{"formula": "initially bare monoclinic HfO2(-111), after adsorbing 3.1 HBr per nm²", "case": "1.31 nm² cell", "xc": "r2SCAN+rVV10", "remark": "a rebuilt layer, which a real surface needn't reach; from a provisional projection", "average ICOHP of the H-O bonds for added H coordinated to 1 O [eV]": -9.00, "avg. H-O bond order from ICOBI, added H on 1 O": 0.75}